First-principles data

HSE06 hybrid DFT run on rhombohedral Pb3Bi2Se6 (R-3m, #166) finished: theoretical direct band gap = 0.73 eV, bandgap calculated with spin–orbit coupling (SOC) = 0.06 eV